{"formula": "HfW2", "sg": "P63/mmc", "xc": "r2SCAN meta-GGA", "density of states within about 0.4 eV of the Fermi level [states/eV per atom]": 0.465}
{"formula": "UPTe", "sg": "I4/mmm", "experimental value": "ordered moment 1.4 μB (UGeTe type, for U)", "xc": "DFT (PBEsol)", "density of states within about 0.4 eV of the Fermi level [states/eV per atom]": 2.010, "spin polarisation near the Fermi level [%]": 62.58, "largest spin moment on one atom [μB]": 1.319}
{"formula": "Co3Pt2Ni3", "sg": "P-4m2, #115", "xc": "r2SCAN meta-GGA", "density of states within about 0.4 eV of the Fermi level [states/eV per atom]": 0.809, "spin polarisation near the Fermi level [%]": -66.85, "largest spin moment on one atom [μB]": 2.142}
{"formula": "Y4RuIr2", "sg": "R-3m, #166", "xc": "r2SCAN meta-GGA", "density of states within about 0.4 eV of the Fermi level [states/eV per atom]": 0.517}
{"formula": "YSc2GaN", "sg": "P4/mmm, #123", "xc": "HSE06 hybrid DFT", "density of states within about 0.4 eV of the Fermi level [states/eV per atom]": 0.377}
{"formula": "WPd9Zn2", "sg": "P4/mmm, #123", "case": "Au-on-Pd substitution (Au_Pd) (site 3 of 4), 11.1% Au-doped", "xc": "r2SCAN+SOC", "density of states within about 0.4 eV of the Fermi level [states/eV per atom]": 0.470}
{"formula": "L12-ordered Au3Cu", "case": "Al-on-Au substitution (Al_Au), substitution level 1/24", "xc": "r2SCAN meta-GGA", "density of states within about 0.4 eV of the Fermi level [states/eV per atom]": 0.293}
{"formula": "RuCo2Ni3Al6", "sg": "P2/m, #10", "case": "In-on-Al substitution (In_Al) (site 2 of 3), 16.7% In-doped", "xc": "MGGAC", "density of states within about 0.4 eV of the Fermi level [states/eV per atom]": 0.359, "spin polarisation near the Fermi level [%]": 11.79, "net spin moment of the cell [μB]": 1.404, "largest spin moment on one atom [μB]": 0.976}
{"formula": "Fe10GaAl5", "sg": "C2", "case": "neutral Al vacancy (next to 8 Fe and 2 Ga), 32-atom cell", "xc": "HSEsol", "density of states within about 0.4 eV of the Fermi level [states/eV per atom]": 0.366, "spin polarisation near the Fermi level [%]": -37.94, "net spin moment of the cell [μB]": 51.5, "largest spin moment on one atom [μB]": 2.932}
{"formula": "HfZrTiNi4As4", "sg": "Pm", "xc": "r2SCAN meta-GGA", "remark": "doubtful: the average over energy may be far from the value at the Fermi level itself, and can even change the other way", "density of states within about 0.4 eV of the Fermi level [states/eV per atom]": 0.373}
{"formula": "Y6CoSn2", "sg": "P31m, #157", "xc": "DFT (PBEsol)", "density of states within about 0.4 eV of the Fermi level [states/eV per atom]": 1.253}
{"formula": "Ca2Rh4InSb3", "sg": "P-4m2, #115", "case": "neutral Sb-site vacancy (V_Sb) (4-fold site), 30-atom simulation cell", "xc": "r2SCAN meta-GGA", "density of states within about 0.4 eV of the Fermi level [states/eV per atom]": 0.564}